- Ge2TeSe (Pm, monoclinic): DFT-PBE energy of mixing from GeTe and GeSe in the R3m structure 15.50 meV/atom